Relaxed structures from a DFT study of interstitial H near the interface of SiO2 on relaxed Si0.25Ge0.75(001)

They can include metastable forms and reference structures, such as a clean host or a free molecule. Learned potentials proposed many of the starting structures, and made any amorphous part.

A periodic cell (Ge70H5O72Si66, net moment 1 μB), relaxed in r2SCAN:
213
Lattice="11.2212 0 0 0 11.2212 0 0.0683 0.5976 30.4881" pbc="T T T"
O 10.569 5.567 0.12
O 11.131 0.295 0.359
O 3.583 11.116 0.438
Ge 6.682 1.17 0.501
Ge 1.677 7.415 0.486
O 5.384 9.294 0.452
Si 4.801 4.814 0.708
Si 6.688 6.376 0.721
Si 0.969 1.464 0.802
Si 10.081 10.349 0.833
Si 9.635 4.486 0.895
Si 5.888 8.366 1.711
Si 2.766 0.366 1.814
Ge 5.674 2.931 1.925
Ge 2.914 5.807 1.869
Ge 8.345 0.178 2.031
Ge 0.106 8.63 1.966
Ge 11.059 3.026 2.096
Ge 8.31 5.742 2.325
Ge 4.176 1.597 3.323
Ge 1.46 4.398 3.325
Ge 4.304 7.259 3.28
Ge 7.047 9.815 3.322
Ge 1.587 10.018 3.313
Ge 9.864 7.261 3.421
Ge 9.716 1.589 3.511
Ge 7.012 4.186 3.589
Ge 0.041 0.13 4.742
Si 2.92 8.616 4.743
Ge 5.588 11.302 4.687
Si 2.831 2.999 4.75
Ge 5.57 5.742 4.789
Ge 0.034 5.775 4.774
Si 8.48 8.607 4.821
Si 8.442 2.934 4.984
Ge 1.439 1.591 6.129
Ge 1.476 7.217 6.12
Ge 7.065 7.164 6.14
Ge 6.999 1.483 6.186
Si 4.177 4.357 6.168
Si 9.863 4.375 6.2
Si 4.232 9.968 6.155
Si 9.859 9.975 6.166
Ge 2.847 0.154 7.542
Ge 5.591 2.958 7.549
Ge 5.638 8.59 7.537
Ge 0.032 2.978 7.566
Ge 2.821 5.764 7.558
Ge 8.462 5.762 7.574
Ge 0.031 8.591 7.556
Ge 8.466 11.34 7.576
Ge 4.205 1.577 9.007
Ge 9.842 1.572 8.989
Ge 7.052 4.333 8.982
Ge 1.438 4.356 9.002
Ge 4.226 7.188 8.966
Ge 9.832 7.195 9.002
Ge 7.056 9.949 8.997
Ge 1.454 9.971 8.996
Si 2.844 2.994 10.398
Si 8.471 2.968 10.377
Ge 11.212 5.736 10.397
Ge 5.614 5.755 10.376
Si 2.86 8.575 10.377
Si 8.437 8.587 10.395
Ge 0.023 11.373 10.412
Ge 5.64 11.377 10.396
Ge 1.451 7.153 11.745
Si 4.243 9.95 11.737
Si 9.807 9.963 11.743
Ge 1.461 1.609 11.797
Ge 7.082 1.602 11.782
Si 9.818 4.33 11.776
Si 4.216 4.366 11.764
Ge 7.032 7.184 11.774
Ge 8.418 5.719 13.146
Ge 11.185 8.538 13.08
Ge 2.906 11.367 13.125
Ge 11.243 3.01 13.22
Ge 5.656 3.051 13.157
Ge 2.826 5.718 13.193
Ge 5.595 8.588 13.191
Ge 8.48 11.375 13.181
Ge 1.393 9.953 14.413
Ge 9.84 7.088 14.545
Ge 4.336 1.59 14.556
Ge 9.833 1.609 14.64
Ge 4.12 7.209 14.618
Ge 7.088 9.943 14.596
Ge 1.459 4.357 14.735
Ge 6.992 4.458 14.684
Si 2.658 8.601 15.931
Si 8.543 8.553 15.917
Ge 0.075 11.339 15.932
Si 2.811 2.762 15.968
Si 8.424 3.031 16.005
Ge 5.75 11.393 16.02
Ge 11.245 5.826 16.138
Ge 5.59 5.985 16.087
Ge 3.768 10.376 17.042
Si 2.018 0.836 17.105
Si 10.315 9.53 17.11
Si 0.829 7.838 17.273
Si 7.17 1.611 17.377
Si 7.094 7.421 17.375
Ge 9.915 4.22 17.495
H 10.933 3.172 17.97
Si 4.655 4.911 18.01
O 8.348 0.937 18.343
O 7.753 6.271 18.322
O 3.029 4.895 18.402
O 6.528 8.557 18.441
H 3.966 10.048 18.519
O 9.88 9.991 18.634
Si 5.566 2.798 18.651
O 1.828 0.84 18.76
O 4.242 1.862 18.904
O 1.02 7.685 18.921
H 5.192 5.913 18.965
Si 8.875 5.528 19.213
Si 8.988 11.106 19.397
Si 2.861 1.639 19.719
Si 2.251 4.576 19.793
O 0.78 5.22 19.759
O 9.896 6.672 19.78
O 2.089 3.008 20.041
Si 0.277 6.739 20.008
Si 6.669 9.133 19.951
O 6.304 2.986 20.097
O 7.725 10.348 20.079
O 9.962 0.632 20.48
O 8.146 4.825 20.486
O 5.216 9.658 20.479
O 7.134 7.961 20.994
O 3.249 0.926 21.103
Si 6.789 4.167 21.08
O 3.006 5.137 21.093
O 5.608 5.256 21.206
O 4.056 7.458 21.309
O 0.633 7.227 21.502
Si 4.245 5.911 21.741
Si 4.447 8.968 21.739
Si 10.589 11.487 21.942
O 0.988 11.485 22.148
O 3.139 9.797 22.188
O 10.106 9.967 22.18
Si 2.599 11.331 22.33
O 7.084 3.465 22.492
Si 6.947 7.981 22.61
O 5.571 8.811 22.926
O 9.941 1.25 23.045
Si 0.514 6.953 23.089
O 6.878 6.481 23.195
O 4.178 5.756 23.347
O 8.182 8.662 23.343
O 11.044 5.524 23.387
Si 9.682 9.169 23.506
O 3.156 0.66 23.751
O 1.951 7.04 23.804
O 10.777 8.039 23.783
Si 6.663 3.032 23.987
O 5.272 2.219 24.053
Si 9.4 1.96 24.392
O 9.901 3.473 24.357
O 7.788 1.99 24.494
Si 3.202 6.315 24.51
Si 10.165 5.015 24.646
Si 7.193 5.926 24.688
Si 4.118 1.395 24.834
O 6.599 4.419 24.848
O 8.797 5.855 24.834
O 9.628 10.118 24.78
O 2.75 5.06 25.404
O 3.97 7.398 25.426
O 3.214 2.475 25.619
O 9.946 1.238 25.736
O 6.56 6.992 25.745
O 4.752 11.594 25.94
O 11 5.167 26.014
Si 10.26 10.899 26.006
O 0.647 10.688 26.111
Si 3.22 3.883 26.394
Si 5.212 7.601 26.445
O 5.252 9.171 26.864
O 4.661 4.201 27.051
Si 4.529 10.591 27.209
O 9.601 10.3 27.36
O 2.928 10.408 27.387
Si 1.44 10.986 27.499
O 2.206 3.799 27.621
Si 10.748 5.068 27.597
O 1.32 1.346 27.77
O 5.002 6.721 27.791
O 9.243 5.576 27.944
O 10.948 3.536 28.134
Si 5.24 5.167 28.204
O 6.805 4.768 28.323
O 0.601 6.065 28.301
Si 1.177 2.83 28.37
O 5.058 11.18 28.645
Si 10.312 9.738 28.699
O 0.652 10.213 28.687
O 10.355 8.137 28.855
Si 8.078 5.432 29.054
Si 0.187 7.069 29.509
O 4.523 4.958 29.64
H 7.441 2.315 29.746
O 7.546 6.833 29.727
O 1.562 2.795 29.931
O 9.496 10.36 29.942
O 8.671 4.474 30.242
Si 5.11 11.339 30.283
H 2.749 9.036 30.446

A periodic cell (Ge70H5O72Si66, net moment 1 μB), relaxed in r2SCAN:
213
Lattice="11.2212 0 0 0 11.2212 0 0.0683 0.5976 30.4881" pbc="T T T"
O 10.588 5.56 0.108
O 11.154 0.324 0.353
O 3.585 11.123 0.449
Ge 6.683 1.179 0.505
Ge 1.681 7.425 0.483
O 5.387 9.301 0.461
Si 4.807 4.821 0.716
Si 6.694 6.382 0.725
Si 0.988 1.489 0.823
Si 10.096 10.38 0.821
Si 9.647 4.493 0.897
Si 5.895 8.372 1.718
Si 2.774 0.375 1.828
Ge 5.679 2.94 1.933
Ge 2.917 5.818 1.871
Ge 8.355 0.191 2.03
Ge 0.109 8.648 1.956
Ge 11.062 3.038 2.115
Ge 8.321 5.752 2.325
Ge 4.183 1.608 3.333
Ge 1.467 4.412 3.334
Ge 4.308 7.267 3.285
Ge 7.057 9.825 3.323
Ge 1.589 10.026 3.317
Ge 9.871 7.277 3.419
Ge 9.718 1.597 3.521
Ge 7.021 4.196 3.592
Ge 0.044 0.137 4.749
Si 2.922 8.624 4.746
Ge 5.595 11.31 4.691
Si 2.836 3.01 4.758
Ge 5.576 5.749 4.793
Ge 0.039 5.79 4.776
Si 8.486 8.616 4.824
Si 8.445 2.943 4.991
Ge 1.442 1.599 6.134
Ge 1.479 7.226 6.126
Ge 7.069 7.173 6.143
Ge 7 1.494 6.194
Si 4.181 4.367 6.176
Si 9.868 4.386 6.202
Si 4.236 9.977 6.156
Si 9.862 9.982 6.175
Ge 2.851 0.16 7.545
Ge 5.638 8.597 7.54
Ge 0.033 2.988 7.569
Ge 5.592 2.966 7.559
Ge 2.824 5.775 7.566
Ge 8.465 5.769 7.577
Ge 0.034 8.596 7.563
Ge 8.463 11.346 7.581
Ge 4.207 1.579 9.013
Ge 9.837 1.582 8.987
Ge 7.055 4.345 8.987
Ge 1.442 4.363 9.007
Ge 4.227 7.202 8.976
Ge 9.836 7.197 9.008
Ge 1.457 9.978 9.001
Ge 7.053 9.954 9.003
Si 2.847 2.997 10.399
Si 8.467 2.973 10.383
Ge 11.216 5.738 10.407
Ge 5.615 5.768 10.381
Si 2.861 8.588 10.393
Si 8.436 8.589 10.396
Ge 5.638 11.377 10.409
Ge 11.238 11.381 10.403
Si 9.806 9.968 11.736
Ge 1.449 1.613 11.786
Ge 7.079 1.605 11.791
Si 9.817 4.327 11.781
Si 4.224 4.371 11.759
Ge 1.454 7.159 11.756
Ge 7.035 7.197 11.787
Si 4.239 9.963 11.767
Ge 8.42 5.719 13.149
Ge 11.177 8.548 13.079
Ge 2.878 11.379 13.136
Ge 11.236 3.003 13.219
Ge 5.648 3.053 13.164
Ge 2.84 5.717 13.189
Ge 5.595 8.598 13.224
Ge 8.483 11.374 13.182
Ge 1.382 9.949 14.427
Ge 9.832 7.099 14.542
Ge 4.301 1.607 14.556
Ge 9.848 1.579 14.643
Ge 4.153 7.176 14.639
Ge 7.105 9.972 14.633
Ge 1.457 4.345 14.703
Ge 7.001 4.449 14.687
Si 8.516 8.532 15.945
Si 2.67 8.579 15.906
Si 2.852 2.856 16.037
Si 8.489 3.055 15.97
Ge 0.06 11.312 15.979
Ge 5.687 11.416 16.007
Ge 0.069 5.852 16.087
Ge 5.575 5.901 16.147
Ge 3.746 10.358 17.021
Si 2.013 0.837 17.131
Si 10.345 9.441 17.137
Si 0.876 7.804 17.252
Si 4.282 4.247 17.353
Ge 9.979 4.272 17.419
Si 7.064 7.387 17.428
Si 7.673 1.943 17.836
H 10.967 3.195 17.904
O 8.548 0.569 18.113
O 7.783 6.291 18.375
O 3.363 5.045 18.503
O 6.488 8.535 18.469
H 3.946 9.973 18.484
Si 5.52 2.596 18.57
O 9.987 9.745 18.727
O 1.833 0.781 18.794
O 4.356 1.489 18.904
H 8.251 2.8 18.923
O 1.035 7.647 18.901
Si 8.894 5.464 19.201
Si 9.095 10.93 19.374
Si 2.944 1.534 19.705
O 0.944 5.174 19.655
O 2.349 3.011 19.835
Si 2.442 4.594 19.761
O 9.964 6.522 19.832
O 5.898 3.219 20.029
Si 0.35 6.648 19.98
Si 6.668 9.137 19.966
O 7.756 10.328 20.066
O 10.015 0.557 20.428
O 8.089 4.742 20.423
O 5.231 9.689 20.512
Si 6.64 4.277 20.985
O 7.153 7.979 21.009
O 5.624 5.532 21.079
O 3.222 0.966 21.174
O 3.033 5.091 21.169
O 3.922 7.526 21.262
O 0.709 7.111 21.482
Si 4.227 6.005 21.714
Si 4.42 8.987 21.741
Si 10.584 11.447 21.923
O 3.14 9.829 22.227
O 10.097 9.927 22.151
O 0.97 11.467 22.184
O 6.842 3.533 22.394
Si 2.576 11.346 22.383
Si 6.946 7.978 22.619
O 5.531 8.741 22.925
O 9.899 1.223 22.99
Si 0.522 6.877 23.066
O 6.951 6.473 23.188
O 4.232 5.861 23.326
O 11.064 5.45 23.396
O 8.138 8.724 23.37
Si 9.677 9.13 23.48
O 10.723 7.946 23.693
O 3.106 0.662 23.814
O 1.934 7.014 23.828
Si 6.576 3.063 23.91
O 5.189 2.259 24.07
Si 9.326 1.94 24.32
O 7.715 1.993 24.317
O 9.849 3.444 24.335
Si 3.219 6.32 24.505
Si 10.163 4.972 24.652
Si 7.212 5.92 24.69
O 6.603 4.417 24.822
O 9.732 10.055 24.766
Si 4.089 1.395 24.877
O 8.813 5.838 24.87
O 2.807 5.017 25.352
O 3.947 7.394 25.463
O 9.809 1.21 25.684
O 3.188 2.439 25.71
O 6.55 6.988 25.73
O 4.774 11.59 25.946
O 11.005 5.094 26.019
Si 10.252 10.91 25.989
O 0.646 10.809 26.118
Si 3.226 3.883 26.412
Si 5.211 7.598 26.453
O 5.247 9.167 26.875
O 4.669 4.198 27.065
Si 4.531 10.592 27.216
O 9.604 10.294 27.341
O 2.925 10.436 27.38
Si 1.446 11.038 27.513
O 2.201 3.861 27.637
Si 10.75 5.069 27.606
O 1.358 1.387 27.843
O 5.022 6.719 27.802
O 9.245 5.58 27.946
O 10.962 3.559 28.195
Si 5.251 5.164 28.216
O 6.814 4.76 28.334
O 0.593 6.105 28.272
Si 1.205 2.878 28.417
Si 10.312 9.757 28.692
O 0.653 10.228 28.672
O 5.057 11.179 28.654
O 10.346 8.159 28.88
Si 8.085 5.433 29.061
Si 0.188 7.084 29.503
H 7.437 2.327 29.749
O 4.531 4.959 29.65
O 7.55 6.835 29.731
O 9.504 10.406 29.926
O 1.601 2.854 29.976
O 8.679 4.479 30.25
Si 5.111 11.345 30.291
H 2.755 9.045 30.443

A periodic cell (Ge70H5O72Si66, charge +1), relaxed in HSE06:
213
Lattice="11.2212 0 0 0 11.2212 0 0.0683 0.5976 30.4881" pbc="T T T"
O 10.553 5.587 0.123
O 11.134 0.307 0.376
Ge 6.678 1.173 0.503
Ge 1.667 7.419 0.488
O 5.38 9.295 0.468
O 3.586 11.115 0.46
Si 4.797 4.828 0.727
Si 6.684 6.377 0.741
Si 0.97 1.477 0.804
Si 10.083 10.362 0.835
Si 9.632 4.5 0.902
Si 5.884 8.368 1.722
Si 2.761 0.377 1.82
Ge 5.669 2.934 1.927
Ge 2.904 5.817 1.877
Ge 8.341 0.185 2.032
Ge 0.101 8.639 1.968
Ge 11.059 3.038 2.103
Ge 8.309 5.749 2.341
Ge 4.169 1.609 3.329
Ge 1.458 4.406 3.333
Ge 4.294 7.269 3.285
Ge 7.047 9.819 3.325
Ge 1.58 10.028 3.316
Ge 9.86 7.275 3.427
Ge 9.709 1.599 3.511
Ge 7.004 4.186 3.592
Ge 0.032 0.138 4.739
Si 2.914 8.627 4.744
Ge 5.582 11.305 4.681
Si 2.826 3.009 4.757
Ge 5.562 5.748 4.785
Ge 0.027 5.782 4.775
Si 8.475 8.614 4.828
Si 8.435 2.939 4.987
Ge 1.43 1.597 6.127
Ge 1.469 7.225 6.117
Ge 7.056 7.168 6.137
Ge 6.99 1.485 6.183
Si 4.169 4.368 6.169
Si 9.855 4.382 6.198
Si 4.226 9.977 6.154
Si 9.852 9.985 6.166
Ge 2.839 0.16 7.537
Ge 5.582 2.963 7.54
Ge 5.628 8.595 7.532
Ge 0.022 2.984 7.563
Ge 2.812 5.775 7.558
Ge 8.452 5.766 7.57
Ge 0.023 8.596 7.55
Ge 8.457 11.345 7.575
Ge 4.193 1.588 8.999
Ge 9.833 1.578 8.986
Ge 7.043 4.333 8.973
Ge 1.427 4.363 8.999
Ge 4.215 7.2 8.966
Ge 9.822 7.202 8.994
Ge 1.446 9.975 8.989
Ge 7.045 9.952 8.993
Si 2.831 2.998 10.392
Si 8.46 2.972 10.373
Ge 11.198 5.741 10.393
Ge 5.602 5.753 10.36
Si 2.848 8.589 10.379
Si 8.427 8.589 10.387
Ge 5.627 11.386 10.384
Ge 11.235 11.374 10.404
Ge 1.435 7.162 11.738
Si 4.225 9.975 11.733
Si 9.798 9.963 11.733
Ge 1.449 1.61 11.789
Ge 7.073 1.599 11.775
Si 9.802 4.331 11.77
Si 4.202 4.372 11.75
Ge 7.02 7.178 11.755
Ge 5.644 3.058 13.14
Ge 8.407 5.723 13.143
Ge 11.169 8.545 13.078
Ge 2.891 11.382 13.142
Ge 11.216 3.002 13.204
Ge 2.814 5.722 13.177
Ge 5.584 8.593 13.151
Ge 8.472 11.369 13.172
Ge 1.372 9.963 14.414
Ge 9.824 7.09 14.543
Ge 4.339 1.605 14.559
Ge 9.814 1.602 14.637
Ge 4.11 7.234 14.58
Ge 7.083 9.914 14.565
Ge 1.424 4.355 14.694
Ge 6.97 4.455 14.68
Si 8.505 8.526 15.927
Si 2.642 8.601 15.91
Ge 0.054 11.339 15.948
Si 2.825 2.825 15.998
Si 8.41 3.031 16.007
Ge 5.738 11.348 15.985
Ge 11.226 5.814 16.119
Ge 5.564 6.008 16.083
Ge 3.753 10.364 17.035
Si 2.01 0.838 17.122
Si 10.317 9.486 17.111
Si 4.061 4.468 17.179
Si 0.827 7.818 17.25
Si 7.3 1.438 17.32
Si 7.071 7.4 17.439
Ge 9.912 4.204 17.486
H 5.347 3.664 17.806
H 10.923 3.15 17.965
O 8.522 0.813 18.232
O 7.738 6.256 18.369
O 3.296 5.021 18.507
O 6.51 8.547 18.476
H 3.966 10.029 18.511
Si 5.725 2.397 18.723
O 9.936 9.868 18.672
O 1.837 0.831 18.78
O 4.298 1.696 18.914
O 1.012 7.696 18.898
Si 8.883 5.494 19.216
Si 9.072 11.03 19.386
Si 2.885 1.603 19.73
O 0.89 5.231 19.653
Si 2.364 4.624 19.79
O 9.935 6.598 19.78
O 2.238 3.048 19.913
Si 0.314 6.714 19.98
Si 6.681 9.157 19.971
O 7.735 10.379 20.032
O 6.227 3.06 20.069
O 10.013 0.592 20.46
O 8.147 4.781 20.478
O 5.242 9.705 20.499
O 7.167 8.007 21.013
Si 6.742 4.239 21.056
O 3.004 5.161 21.145
O 5.592 5.366 21.052
O 3.229 0.974 21.152
O 4.048 7.511 21.287
O 0.662 7.165 21.481
Si 4.256 5.973 21.723
Si 4.464 9.003 21.75
Si 10.599 11.475 21.95
O 3.162 9.832 22.198
O 10.098 9.964 22.183
O 0.992 11.476 22.173
Si 2.596 11.347 22.373
O 6.936 3.52 22.461
Si 6.965 7.997 22.627
O 5.584 8.818 22.928
O 9.936 1.259 23.015
Si 0.534 6.922 23.074
O 6.894 6.484 23.173
O 4.234 5.802 23.323
O 11.052 5.509 23.392
O 8.197 8.662 23.369
Si 9.703 9.156 23.512
O 10.804 8.025 23.74
O 3.149 0.667 23.788
O 1.974 7.008 23.779
Si 6.622 3.057 23.975
O 5.249 2.228 24.08
O 9.905 3.47 24.346
O 7.774 2.018 24.403
Si 9.385 1.967 24.361
Si 3.231 6.306 24.497
Si 10.165 5.01 24.649
Si 7.196 5.936 24.678
O 6.594 4.435 24.841
O 8.796 5.849 24.816
O 9.674 10.092 24.787
Si 4.115 1.393 24.875
O 2.801 5.03 25.363
O 3.971 7.392 25.426
O 9.888 1.231 25.707
O 3.213 2.461 25.666
O 6.558 7.011 25.716
O 10.98 5.165 26.022
Si 10.255 10.911 26.01
O 4.763 11.588 25.957
O 0.642 10.742 26.118
Si 3.223 3.883 26.41
Si 5.214 7.604 26.442
O 5.239 9.168 26.867
O 4.653 4.197 27.083
Si 4.524 10.587 27.226
O 9.598 10.316 27.361
O 2.921 10.426 27.387
Si 1.439 11.013 27.507
O 2.183 3.832 27.613
Si 10.73 5.073 27.607
O 1.331 1.369 27.79
O 5.022 6.717 27.778
O 9.227 5.576 27.957
O 10.941 3.545 28.14
Si 5.241 5.171 28.223
O 6.799 4.76 28.348
O 0.579 6.077 28.302
Si 1.173 2.853 28.378
Si 10.31 9.755 28.699
O 0.648 10.23 28.682
O 5.051 11.167 28.661
O 10.353 8.157 28.855
Si 8.07 5.431 29.074
Si 0.171 7.081 29.509
H 7.434 2.322 29.747
O 4.519 4.993 29.656
O 7.532 6.827 29.747
O 1.555 2.818 29.938
O 9.502 10.378 29.942
O 8.669 4.479 30.259
Si 5.106 11.335 30.297
H 2.743 9.036 30.446

A periodic cell (Ge70H5O72Si66, net moment 1 μB), relaxed in HSE06:
213
Lattice="11.2212 0 0 0 11.2212 0 0.0683 0.5976 30.4881" pbc="T T T"
O 10.537 5.595 0.126
O 11.127 0.3 0.371
Ge 6.674 1.173 0.504
Ge 1.662 7.417 0.492
O 5.381 9.29 0.455
O 3.584 11.108 0.459
Si 4.794 4.825 0.725
Si 6.682 6.373 0.739
Si 0.967 1.468 0.797
Si 10.079 10.354 0.836
Si 9.629 4.498 0.907
Si 5.881 8.367 1.717
Si 2.757 0.371 1.819
Ge 5.663 2.933 1.93
Ge 2.902 5.815 1.878
Ge 8.338 0.182 2.03
Ge 0.097 8.635 1.974
Ge 11.061 3.035 2.096
Ge 8.303 5.745 2.344
Ge 4.161 1.607 3.33
Ge 1.453 4.404 3.333
Ge 4.292 7.271 3.283
Ge 7.04 9.818 3.324
Ge 1.575 10.028 3.319
Ge 9.853 7.272 3.431
Ge 9.707 1.6 3.507
Ge 6.996 4.186 3.597
Ge 0.027 0.14 4.742
Si 2.91 8.626 4.746
Ge 5.576 11.305 4.683
Si 2.818 3.008 4.758
Ge 0.022 5.78 4.778
Ge 5.556 5.751 4.788
Si 8.467 8.614 4.829
Si 8.431 2.937 4.987
Ge 1.423 1.599 6.132
Ge 1.464 7.224 6.118
Ge 7.049 7.171 6.143
Ge 6.984 1.485 6.184
Si 4.159 4.371 6.168
Si 9.848 4.381 6.201
Si 4.22 9.978 6.157
Si 9.844 9.985 6.166
Ge 2.832 0.162 7.542
Ge 5.572 2.967 7.537
Ge 5.62 8.598 7.54
Ge 11.236 8.597 7.549
Ge 11.236 2.985 7.57
Ge 2.804 5.776 7.563
Ge 8.445 5.766 7.574
Ge 8.449 11.345 7.579
Ge 4.186 1.594 9.002
Ge 9.823 1.579 8.992
Ge 7.027 4.337 8.972
Ge 1.419 4.366 9.007
Ge 4.205 7.203 8.974
Ge 9.817 7.203 8.997
Ge 1.436 9.975 8.99
Ge 7.038 9.956 9.002
Si 2.825 3.002 10.4
Si 8.439 2.974 10.369
Ge 11.19 5.746 10.402
Ge 5.591 5.755 10.369
Si 2.838 8.595 10.385
Si 8.422 8.588 10.392
Ge 5.619 11.396 10.391
Ge 11.227 11.373 10.407
Si 4.214 9.989 11.735
Si 9.789 9.964 11.739
Ge 1.438 1.609 11.79
Ge 7.061 1.611 11.788
Si 9.774 4.335 11.761
Si 4.192 4.377 11.765
Ge 1.43 7.166 11.75
Ge 7.013 7.181 11.76
Ge 11.162 8.549 13.089
Ge 5.574 8.605 13.144
Ge 11.19 3.004 13.178
Ge 5.636 3.067 13.163
Ge 2.808 5.733 13.197
Ge 8.383 5.715 13.153
Ge 2.889 11.398 13.157
Ge 8.463 11.373 13.177
Ge 1.374 9.963 14.424
Ge 9.809 7.087 14.543
Ge 4.328 1.623 14.59
Ge 9.812 1.602 14.635
Ge 4.136 7.239 14.59
Ge 7.065 9.926 14.568
Ge 1.402 4.329 14.671
Ge 6.96 4.455 14.718
Si 8.495 8.533 15.921
Si 2.647 8.594 15.916
Si 2.82 2.875 16.016
Si 8.399 3.002 16.014
Ge 0.054 11.341 15.951
Ge 5.737 11.366 16
Ge 11.227 5.799 16.101
Ge 5.522 5.98 16.131
Ge 3.737 10.387 17.031
Si 2.009 0.881 17.108
Si 3.595 4.853 17.082
Si 10.318 9.48 17.108
Si 0.829 7.793 17.24
Si 7.256 1.465 17.372
Si 7.053 7.4 17.422
Ge 9.902 4.2 17.475
H 5.44 3.844 17.933
H 10.92 3.16 17.969
O 8.493 0.799 18.249
O 7.747 6.276 18.357
O 6.51 8.554 18.468
H 3.944 10.064 18.513
Si 5.706 2.582 18.682
O 3.32 4.968 18.702
O 9.94 9.868 18.671
O 1.84 0.895 18.763
O 4.276 1.829 18.872
O 1.01 7.642 18.889
Si 8.871 5.492 19.206
Si 9.067 11.023 19.387
Si 2.914 1.629 19.723
O 0.868 5.195 19.757
O 9.925 6.587 19.792
Si 2.342 4.586 19.933
Si 0.303 6.695 19.995
Si 6.688 9.14 19.966
O 6.286 2.938 20.143
O 2.204 3.012 20.103
O 7.757 10.345 20.063
O 10.02 0.584 20.46
O 8.124 4.784 20.462
O 5.25 9.677 20.507
O 7.166 7.971 20.999
O 3.296 0.884 21.088
Si 6.752 4.176 21.06
O 5.564 5.271 21.091
O 2.951 5.152 21.299
O 4.082 7.471 21.31
O 0.643 7.203 21.488
Si 4.265 5.934 21.773
Si 4.485 8.971 21.759
Si 10.635 11.479 21.937
O 1.031 11.48 22.144
O 3.183 9.794 22.225
O 10.142 9.971 22.198
Si 2.638 11.326 22.334
O 7.017 3.53 22.497
Si 6.988 7.973 22.612
O 5.614 8.8 22.935
O 9.984 1.264 23.016
Si 0.548 6.941 23.077
O 6.919 6.465 23.173
O 8.233 8.635 23.338
O 11.058 5.53 23.399
O 4.286 5.819 23.383
Si 9.725 9.158 23.513
O 3.183 0.678 23.747
O 1.994 7.009 23.774
O 10.839 8.046 23.777
Si 6.667 3.049 23.989
O 5.292 2.221 24.083
O 9.927 3.478 24.348
O 7.813 2.004 24.429
Si 9.424 1.968 24.358
Si 3.24 6.316 24.515
Si 10.176 5.02 24.651
Si 7.206 5.927 24.681
Si 4.136 1.393 24.849
O 8.807 5.854 24.837
O 9.646 10.095 24.791
O 6.622 4.421 24.869
O 2.792 5.039 25.376
O 3.953 7.404 25.466
O 3.234 2.466 25.64
O 9.942 1.234 25.704
O 6.554 7.006 25.711
O 4.761 11.584 25.947
O 10.992 5.168 26.027
Si 10.265 10.904 26.003
O 0.649 10.701 26.111
Si 3.23 3.879 26.399
Si 5.222 7.605 26.449
O 5.259 9.171 26.875
O 4.655 4.202 27.08
Si 4.531 10.587 27.219
O 9.606 10.325 27.362
O 2.929 10.412 27.384
Si 1.444 10.993 27.496
O 2.191 3.807 27.605
Si 10.736 5.063 27.608
O 1.328 1.351 27.766
O 5.042 6.72 27.791
O 9.232 5.564 27.961
O 10.945 3.531 28.131
Si 5.245 5.17 28.223
O 0.583 6.06 28.317
Si 1.176 2.832 28.363
O 6.801 4.749 28.353
Si 10.316 9.75 28.695
O 0.655 10.222 28.681
O 5.05 11.176 28.655
O 10.359 8.15 28.837
Si 8.073 5.423 29.076
Si 0.169 7.076 29.511
H 7.425 2.32 29.744
O 4.518 4.988 29.654
O 7.535 6.82 29.747
O 1.557 2.793 29.923
O 9.505 10.364 29.941
O 8.671 4.471 30.262
Si 5.104 11.335 30.293
H 2.736 9.033 30.444
